Calculated properties

With r2SCAN, we obtain for NiPb6 (I4/mmm, #139) (spin polarization neglected) a formation energy from the elements of 0.06 eV/atom.

Calculations on CeOF2 (P212121) with r2SCAN yield an average volume per atom of 12.7 Å^3/atom.

Calculations on NiScV2O8 (P-1, #2) with r2SCAN+U (remark: the magnetic order is undecided) yield a magnetization M of 0.00 μB/atom.

Calculations on ZrTa2V6 (P-3m1) with PBE yield an average volume per atom of 15.6 Å^3/atom.

With r2SCAN, we obtain for UNpB4 (P6/mmm, #191) an average volume per atom of 11.3 Å^3/atom.

With r2SCAN, we obtain for Gd6PdGa3 (Immm, #71) an average volume per atom of 25.7 Å^3/atom.

Calculations on Ni9Ga (Amm2) with PBE yield a formation energy from the elements of -0.08 eV/atom.

Calculations on MnFe2Ir2Pt (P4/mmm) with PBE yield a magnetization M of 0.00 μB/atom.

With r2SCAN, we obtain for SrPbLu2O6 (P2_1, #4) an average volume per atom of 13.8 Å^3/atom.

With HSEsol, we obtain for Tl3BrF2 (Cmcm, #63) an average volume per atom of 28.6 Å^3/atom.

Calculations on TlTi5Te3 (Cm, #8) with PBEsol yield a formation energy from the elements of -0.46 eV/atom.

Calculations on SrBeGeO4 (P63) with HSE06 yield a magnetization M of 0.00 μB/atom.

With r2SCAN, we obtain for Li6RhBr8 (I4/mmm, #139) a calculated Eg of 0.57 eV.

With r2SCAN+rVV10, we obtain for Tl2HgSe2 (C2/m, #12) a magnetization M of 0.00 μB/atom.

With r2SCAN, we obtain for Li2FePdO4 (I-4m2, #119) a formation energy from the elements of -1.51 eV/atom.

Calculations on Eu(OH)Cl (P3m1) with r2SCAN+rVV10 yield an average volume per atom of 17.3 Å^3/atom.

With r2SCAN, we obtain for MgI2O8 (P2) a ρ of 4.99 g/cm³, an energy above the lowest-energy combination of other phases of 191 meV atom⁻¹ and a cohesive energy of 3.06 eV/atom.

Calculations on Cs2PbVCl6 (Fm-3m, #225) with PBE yield a magnetization M of 0.00 μB/atom.

Calculations on TlAuSe (C2/m, #12) with r2SCAN+rVV10 yield a ρ of 9.65 g/cm³ and a cohesive energy of 3.20 eV/atom.

Calculations on NaCrVO4 (Cmc2_1, #36) with r2SCAN+U yield a ρ of 4.54 g/cm³.

With r2SCAN, we obtain for Pb2FeWO6 (Fm-3m, #225) a maximum local moment m_max of 3.67 Bohr magnetons, a saturation magnetization of 0.37 T, a magnitude of the spin polarization at the Fermi level of 100 % and an E(lowest non-FM order) − E(FM) of 79 meV per magnetic atom.

Calculations on Ti2Be (P4/nmm, #129) with r2SCAN+rVV10 yield a formation energy from the elements of 0.26 eV/atom.

When NaNO3 (nitratine, R-3c) is measured, the shear modulus is 12 GPa (single crystal, 298 K, isotropic average). With r2SCAN, we obtain for NaNO3 (P-1, #2) an elastic shear modulus of 5.3 GPa and an E of 15 GPa.

With r2SCAN+rVV10, we obtain for CsK2P (Fm-3m) an average volume per atom of 32.5 Å^3/atom.

Calculations on NbAuAl (Cmcm, #63) with r2SCAN yield an average volume per atom of 16.4 Å^3/atom.

Calculations on Li4Fe6O11 (C2, #5) with r2SCAN yield a ρ of 3.68 g/cm³ and a cohesive energy of 4.96 eV/atom.

With HSE06, we obtain for CaLaCuS3 (Pmmn) a calculated Eg of 0.82 eV.

Calculations on Li2Sr2Nb3O10 (I4/mmm, #139) with r2SCAN yield a magnetization M of 0.00 μB/atom.

With r2SCAN+U, we obtain for CrNbV2O8 (Cm, #8) a ρ of 4.97 g/cm³.

With HSE06, we obtain for Al2SnAs2Se (R3m, #160) a calculated Eg of 0.62 eV.

With r2SCAN, we obtain for Na3MgNbO5 (C2/m, #12) a ρ of 3.92 g/cm³, an energy above the lowest-energy combination of other phases of 35 meV atom⁻¹ and a cohesive energy of 5.07 eV/atom.

With r2SCAN, we obtain for AgSnF8 (P2/c, #13) a ρ of 4.51 g/cm³ and a cohesive energy of 3.04 eV/atom.